Calculated properties

Q: What does PBE0-D3(BJ)//ωB97X-D3(BJ) give for the reactant complex of the gas-phase oxidative addition Ni(PF3)3 + SiH2Cl2 → Ni(SiH2Cl)Cl(PF3)3 (singlet) (remark: not checked against measurements)?
A: The 298 K enthalpy referenced to the isolated reactants is -74.4 kJ mol⁻¹.

Task: estimate the ωB97M-V//ωB97X-D3(BJ) result for the post-reaction complex for the gas-phase ligand metathesis InCl₃ + Al(CH₃)₃ → In(CH₃)Cl₂ + Al(CH₃)₂Cl (singlet) (remark: not checked against measurements).
Answer: 298 K enthalpy referenced to the isolated reactants -197.1 kJ mol⁻¹

Q: What does PW6B95-D3(BJ)//ωB97X-D3(BJ) give for the reactant complex of the gas-phase abstraction Co(acac)2 + H → Co(CH3C(O)CHC(CH2)O)(acac) + H2 (quintet; acac: acetylacetonate) (remark: not checked against measurements)?
A: The 298 K enthalpy referenced to the isolated reactants is 0.2 kJ mol⁻¹.

Task: estimate the r2SCAN-D4//ωB97X-D3(BJ) result for the reactant complex of the gas-phase ligand exchange Nb((CH3)3CN)(N(CH3)2)3 + BH3 → NbH((CH3)3CN)(N(CH3)2)2 + BH2N(CH3)2 (singlet) (remark: not checked against measurements).
Answer: 298 K enthalpy referenced to the isolated reactants -171.6 kJ mol⁻¹